Calculated properties

compound	symmetry	case	functional	result
Sc2RuBi	P4/mmm	-	DFT-r2SCAN	lattice parameter along the a axis 3.264 Å; unit-cell parameter c 7.956 Å; mass density 7.837 g/cm3; ⟨dNN⟩ 2.894 Å; shortest interatomic distance 2.771 Å
ZrTa2SiC4	P3m1	-	PET-OMat-S (machine-learned potential)	atomic volume 13.9 Å3/atom
Sr3Ag2Ga7	C2/m	-	AM05	electronic density of states near the Fermi level (within about 0.4 eV) 0.379 states/eV per atom
BaAg2(11-20) surface	P6/mmm	film 14.4 angstroms in thickness	DFT-HSE06	theoretical bandgap energy 0.00 eV